Calculated properties

zinc-blende ZnSe, zinc-site indium, defects of charge +1 at 1 × 10²⁰ cm⁻³, no scattering by free electrons or holes | PBEsol (partly with r2SCAN force constants) + T-matrix and Boltzmann transport (remark: the same calculation in r2SCAN missed its lab check on dopants that give free carriers; the defect's scattering is probably a little low) | drop in κ_lat at room temperature: 12 % | additional thermal resistivity at room temperature: 7.6 m K/kW
2D MoS2 (one layer) with added Cl at 2.9 nm⁻², recoil ejection of Cl from the surface, Cl atom 4.29 Å below the topmost atom, with 2 Cl-Mo bonds to the surface, recoil along the outward surface normal, 1.40 nm² cell, 0 K | RPBE on r2SCAN geometries (remark: not checked against measurements) | energy cost of removing a neutral chlorine atom with all atomic positions fixed: 2.80 eV
Si(100)-(2×1) slab fully Br-capped at the dimers, one Br per dimer atom, etch step (*Si)2SiBr2 → the surface without it + SiBr2(g) (SiBr2 leaving; once the site has reacted with 1 Br2), 1.18 nm² slab cell | r2SCAN+rVV10 (remark: this method missed its lab check on barriers; includes the strain of a crowded layer; one ligand starts as a bridge to another atom; other bonds change too) | reaction barrier: 1.10 eV | reverse barrier from the adsorbed products: 0.72 eV | overall activation energy with desorption included, taken as the largest climb from any state to a later one: 1.10 eV
m-zirconium dioxide, defect pair of zirconium-site aluminum and zirconium-site gallium, charge -1, spin 1/2, about C1 symmetry, nucleus: O with 1 Al at 1.95 Å and 2 Zr at 2.04 to 2.05 Å, 2.38 Å from the atom with the most spin | DD-PBE0 on HSE06 geometries (remark: this charge is never the stable one) | Fermi contact hyperfine coupling a_iso of ¹⁷O: -24.6 MHz | uniaxial hyperfine constant b of the oxygen-17 nucleus (A∥ = a + 2b): -19.7 MHz | nuclear quadrupole coupling constant of ¹⁷O: -1.17 MHz | integrated spin magnetization in the atom's Voronoi volume: 0.115 electrons
missing Si atom close to the Al2O3/Si(001) heterointerface, 0.2 Å into the Si from interface 1, the upper (001) face of Si against Al2O3, at a site bonded to 2 O + 2 Si | r2SCAN meta-GGA (remark: one site in one model; one charge is only metastable; includes a wider rearrangement of the stack; its rebonding leaves an atom further out short of a bond; not converged with the cell's size; the same calculation in HSE06 missed its lab check) | (0/-1) charge transition level above the Si VBM: 1.45 eV
α-cristobalite SiO2(101) surface with 4.9 single silanol groups per nm², C atom (in a molecule with no bond to the surface; bonded to 4 C) of intact adsorbed dicobalt hexacarbonyl tert-butylacetylene, surface concentration Γ = 0.61 nm⁻² | PBEsol ΔSCF on r2SCAN+rVV10 geometries (remark: its lab check passed, but had no case like this) | C 1s BE (vs. E_vac of the adsorbate-free surface, one-point calibration to experiment): 290.82 eV
boron adatom on the (100) surface of rhodium | optB88-vdW//rev-vdW-DF2 (remark: the same calculation in rev-vdW-DF2 missed its lab check) | reaction energy of formation from gaseous BH3 and gaseous H2: -2.10 eV
the aqueous cleavage of the Si-O bond of Si(CH3)(OH)2-OSi(OH)3 (a cluster model of a low-k organosilicate) by H3PO4 with H3O⁺, 3 further explicit waters, etchant at 1 mol/L, its parts already together, associative path | ωB97M-V/C-PCM//B3LYP-D4 (remark: this method missed its lab check) | Gibbs free energy of the reactant complex relative to the separated reactants at 25 °C: 21.2 kJ mol⁻¹ | Gibbs energy of activation for TS1 measured from the separated reactants (Si-O formation and H transfer, 25 °C): 50.1 kJ mol⁻¹ | Gibbs free energy of the first intermediate (adduct) relative to the separated reactants at 25 °C: 42.6 kJ mol⁻¹ | free energy of the hydrogen-transfer transition state TS2 with respect to the isolated reactants at 25 °C: 73.5 kJ mol⁻¹ | Gibbs free energy change from the separated reactants to the second intermediate, an adduct, at 25 °C: 69.5 kJ mol⁻¹ | Gibbs free energy of TS3 (Si-O bond cleavage) relative to the separated reactants at 25 °C: 79.8 kJ mol⁻¹
gas-phase proton-transfer reaction Nb(CH3O)5 + HCOOH → Nb(CH3O)4(HCOO) + CH3OH | ωB97X-D3(BJ) | length of the new niobium–oxygen bond in the first reaction product: 2.26 Å | first-product Mayer bond order for the newly created Nb–O bond: 0.89 | Nb Hirshfeld charge (first product): 0.97 e | H-O bond length in the second product (bond formed by the reaction): 0.96 Å | Mayer bond order of the second product's new hydrogen–oxygen bond: 0.98
tungsten semicarbide [P-31m, trigonal], vacancy-mediated migration of chromium, at a W lattice site with a paired W vacancy, rich limits bounded by the pure elements or by spontaneously forming vacancies, no competing compounds included | RPBE on r2SCAN geometries (remark: the same calculation in r2SCAN missed its lab check; diffusion in real samples may be far faster) | activation energy for diffusion including vacancy formation in the tungsten-rich limit: 3.75 eV | activation energy for diffusion including vacancy formation in the carbon-rich limit: 3.70 eV
As-on-Ga substitution close to the HfO2/GaAs(110) heterointerface, interface 2, lower (110) surface of GaAs adjoining HfO2: site 1.1 Å within GaAs, bonded to 3 As + 1 O | HISS (remark: one site in one model; a metastable level in HSE06; includes a wider rearrangement of the stack; not converged with the cell's size; the same calculation in HSE06 missed its lab check) | ε(0/-1) − E_VBM, GaAs: 1.47 eV
AuAl2 [Fm-3m], free-standing 3.12 nm thick (111) film, 27 atomic layers, both faces Al-terminated and cut 0.87 Å above the next Au layer, 300 K, current along [1-21] | r2SCAN meta-GGA (remark: not checked against measurements) | conductance per unit width in the ballistic limit (Fermi energy shifted by -0.2 eV): 24.2 G₀/nm | conductance per unit width in the ballistic limit (Fermi energy shifted by -0.1 eV): 22.7 G₀/nm | conductance per unit width in the ballistic limit (Fermi energy shifted by +0.1 eV): 23.7 G₀/nm | conductance per unit width in the ballistic limit (Fermi energy shifted by +0.2 eV): 22.1 G₀/nm
gaseous TiCl4(NCMe), name: (acetonitrile)tetrachlorotitanium | CCSD(T)//ωB97X-D3(BJ) (remark: not checked against measurements) | IE_v: 10.59 eV | adiabatic ionisation energy: 9.59 eV
the aqueous reaction HF + SiH3(NH2) → SiH2F(NH2) + H2, undissociated molecules at 1 mol/L in pure water, no explicit solvent | ωB97M-V/SMD//B3LYP-D4 (remark: checked against only a few measurements; the continuum hydrates HF too weakly) | free energy of reaction ΔGr (T = 25 °C): -121.5 kJ mol⁻¹ | ΔE_elec of reaction: -119.0 kJ mol⁻¹
reaction Ti(N(CH3)2)2Cl2* → Ti(N(CH3)2)2Cl* + Cl* on Al-terminated Al3Ti(110) precovered with 2.9 CH3CH(CH2)CH3 per nm², slab cell with a surface area of 1.4 nm² | harmonic transition-state theory on optB88-vdW//rev-vdW-DF2 (remark: the same calculation in rev-vdW-DF2 missed its lab check on clean surfaces' barriers; the barrier may be too high, as the path starts above the reactants' lowest state; the layer rearranges into a higher form than its reference, and a lower one may exist; the search may have missed a lower arrangement of the layer; may be too fast, as any rise to the separated fragments isn't counted) | common logarithm of the reaction probability per surface collision from the gas phase at 300 °C, layer blocking not included: -3.9
Ni(CO)4 on NiSi2(111) with Si termination and an Cl precoverage of 7.8 per nm², slab cell with a surface area of 1.15 nm² | RPBE//rev-vdW-DF2 (remark: the same calculation in rev-vdW-DF2 missed its lab check on clean surfaces) | Ead (negative = bound): 0.12 eV | change in E_ads with respect to the pristine surface (positive = less strongly bound): -0.08 eV